DFT results

- lone platinum (Pt) atom on free-standing monolayer h-BN with an isolated B vacancy, lattice stretched 2% in both in-plane directions, at its adsorption site: r2SCAN+rVV10 (remark: this method missed its lab check) atom–sheet distance, measured from the sheet's mid-plane 1.11 Å
- lone Mg atom on a substrate-free pristine GaSe single layer, at the site with the largest binding energy: r2SCAN+rVV10 atom–sheet distance, measured from the sheet's mid-plane 1.75 Å, Bader charge of Mg 1.61 e, Hirshfeld-partitioned spin magnetization on Mg 0.00 μB, net spin magnetization 0 μB, shortest Mg–Se interatomic distance 2.44 Å, shortest Mg–Ga interatomic distance 2.66 Å
- one Sc atom on free-standing graphene with a single C vacancy, at the transition state for passing through: r2SCAN+rVV10 atom–sheet distance, measured from the sheet's mid-plane 0.04 Å, Bader charge of Sc 1.73 e, Hirshfeld-partitioned spin magnetization on Sc 0.13 μB, net spin magnetization 1 μB, shortest Sc–C interatomic distance 1.94 Å, energy required to deform the sheet 3.98 eV
- one chromium atom on a free-standing, defect-free hexagonal BN monolayer, transition-state structure for through-plane migration across the sheet: r2SCAN+rVV10 atom–sheet distance, measured from the sheet's mid-plane 0.38 Å, Bader charge of Cr 1.29 e, Hirshfeld-partitioned spin magnetization on Cr 3.08 μB, net spin magnetization 4 μB, shortest Cr–N interatomic distance 1.83 Å, shortest Cr–B interatomic distance 2.14 Å
- lone Mn atom on a substrate-free pristine 1T-TiS₂ single layer, at its adsorption site: r2SCAN+rVV10 (remark: this method missed its lab check) atom–sheet distance, measured from the sheet's mid-plane 2.40 Å
- one Ni atom on free-standing pristine graphene, at 4% biaxial tension, at the transition state for passing through: r2SCAN+rVV10 atom–sheet distance, measured from the sheet's mid-plane 0.44 Å, Bader charge of Ni 0.62 e, Hirshfeld-partitioned spin magnetization on Ni 0.00 μB, net spin magnetization 0 μB, shortest Ni–C interatomic distance 1.77 Å, energy required to deform the sheet 8.34 eV
- Fe adatom on free-standing N-doped monovacancy graphene, with the 3 atoms around the C vacancy replaced by N, transition-state structure for through-plane migration across the sheet: r2SCAN+rVV10 atom–sheet distance, measured from the sheet's mid-plane 0.00 Å, Bader charge of Fe 1.18 e, Hirshfeld-partitioned spin magnetization on Fe 2.97 μB, net spin magnetization 3 μB, shortest Fe–N interatomic distance 1.75 Å, energy required to deform the sheet 1.74 eV
- one Cr atom on free-standing pristine monolayer 1T-PtS2, where it lands: r2SCAN+rVV10 (remark: this method missed its lab check) atom–sheet distance, measured from the sheet's mid-plane 2.57 Å
- isolated Zr atom on unsupported graphene with a tetravacancy centred on one C site, its three neighbours also missing, at its adsorption site: r2SCAN+rVV10 (remark: this method missed its lab check) atom–sheet distance, measured from the sheet's mid-plane 0.26 Å
- single Cs adatom on freestanding graphene with a trivacancy (V3), at its adsorption site: r2SCAN+rVV10 (remark: this method missed its lab check) atom–sheet distance, measured from the sheet's mid-plane 2.52 Å
- lone Hf atom on a substrate-free pristine InSe single layer, transition-state structure for through-plane migration across the sheet: r2SCAN+rVV10 atom–sheet distance, measured from the sheet's mid-plane 0.00 Å, Bader charge of Hf 1.46 e, Hirshfeld-partitioned spin magnetization on Hf 0.00 μB, net spin magnetization 0 μB, shortest Hf–Se interatomic distance 2.68 Å, shortest Hf–In interatomic distance 2.82 Å
- single Ru atom on suspended h-BN monolayer with a tetravacancy centred on one N whose 6 edge atoms are each terminated by one H, at its adsorption site: r2SCAN+rVV10 (remark: this method missed its lab check) atom–sheet distance, measured from the sheet's mid-plane 1.80 Å
- one Bi adatom on free-standing graphene with a V2(H)4 divacancy, i.e. one H bonded to each of the 4 rim atoms, at its adsorption site: r2SCAN+rVV10 (remark: this method missed its lab check) atom–sheet distance, measured from the sheet's mid-plane 2.61 Å
- atomic argon (one atom) on a freestanding monolayer h-BN nanosheet with a single B-site vacancy, at the TS for diffusion through the layer: r2SCAN+rVV10 distance along the surface normal from the sheet mid-plane 0.07 Å, in-plane radial distance r from the defect center 0.13 Å, Bader charge on Ar 0.14 e, minimum interatomic distance d_min between guest argon and the sheet's nitrogen 2.18 Å, minimum interatomic distance d_min between guest argon and the sheet's boron 2.56 Å, hole enlargement (displacement away from the guest in the sheet plane, averaged over the nearest atoms) 0.17 Å
- single Sc atom on freestanding monolayer h-BN with a single B vacancy whose 3 rim atoms are exchanged for O, transition-state structure for through-plane migration across the sheet: r2SCAN+rVV10 atom–sheet distance, measured from the sheet's mid-plane 1.20 Å, Bader charge of Sc 1.07 e, Hirshfeld-partitioned spin magnetization on Sc 1.30 μB, net spin magnetization 1 μB, shortest Sc–O interatomic distance 1.99 Å, shortest Sc–B interatomic distance 2.58 Å
- single cobalt adatom on suspended monolayer MoSe₂ (1H polytype) without defects, at its adsorption site: r2SCAN+rVV10 (remark: this method missed its lab check) atom–sheet distance, measured from the sheet's mid-plane 2.58 Å
- one Co atom on free-standing monolayer h-BN with a single B vacancy whose 3 rim atoms are replaced by O, where it lands: r2SCAN+rVV10 (remark: this method missed its lab check) atom–sheet distance, measured from the sheet's mid-plane 1.63 Å
- single Na atom on a freestanding h-BN sheet, one layer thick, with one B atom removed, at its adsorption site: r2SCAN+rVV10 (remark: this method missed its lab check) atom–sheet distance, measured from the sheet's mid-plane 1.91 Å
- one K atom on free-standing monolayer h-BN with a four-atom hole (one B and its three neighbours), at the transition state for passing through: r2SCAN+rVV10 atom–sheet distance, measured from the sheet's mid-plane 0.00 Å, Bader charge of K 0.70 e, Hirshfeld-partitioned spin magnetization on K 0.09 μB, net spin magnetization 1 μB, shortest K–B interatomic distance 2.41 Å, shortest K–N interatomic distance 2.62 Å
- one Fe atom on free-standing pristine hexagonal bilayer SiO2, where it lands: r2SCAN+rVV10 (remark: this method missed its lab check) atom–sheet distance, measured from the sheet's mid-plane 4.46 Å
- manganese adatom on freestanding polycrystalline-type graphene with a 21.8° tilt grain boundary of pentagon-heptagon (5-7) dislocations, transition-state structure for through-plane migration across the sheet: r2SCAN+rVV10 atom–sheet distance, measured from the sheet's mid-plane 0.15 Å, Bader charge of Mn 1.19 e, shortest Mn–C interatomic distance 1.74 Å, energy required to deform the sheet 6.64 eV
- one K adatom on free-standing graphene with a V2(H)4 divacancy, i.e. one H bonded to each of the 4 rim atoms, transition-state structure for through-plane migration across the sheet: r2SCAN+rVV10 atom–sheet distance, measured from the sheet's mid-plane 0.00 Å, Bader charge of K 0.77 e, shortest K–H interatomic distance 2.22 Å, shortest K–C interatomic distance 2.41 Å, energy required to deform the sheet 3.35 eV
- unsupported defect-free hexagonal BL SiO₂ carrying a single boron atom, at its landing site: r2SCAN+rVV10 distance along the surface normal from the sheet mid-plane 2.60 Å, Bader charge on B -0.01 e, magnetic moment in the PAW sphere of B 0.38 μB, minimum interatomic distance d_min between guest boron and the sheet's oxygen 2.69 Å, minimum interatomic distance d_min between guest boron and the sheet's silicon 3.20 Å, maximum atomic displacement Δr_max within the membrane 0.04 Å
- lone Ag atom on a substrate-free pristine 1T-HfSe₂ single layer, transition-state structure for through-plane migration across the sheet: r2SCAN+rVV10 atom–sheet distance, measured from the sheet's mid-plane 0.10 Å, Bader charge of Ag 0.06 e, shortest Ag–Se interatomic distance 2.50 Å, shortest Ag–Hf interatomic distance 2.63 Å, energy required to deform the sheet 2.78 eV